AgCuAlGaTe4 (I-4) by r²SCAN (remark: doubtful) → electron band mass 0.09 m0
ordered Sn₀.₁Ge₀.₃Si₀.₆ (No. 44) by r²SCAN+rVV10 (remark: doubtful: the gap is so narrow that the bands may be inverted) → electron band mass 0.27 m0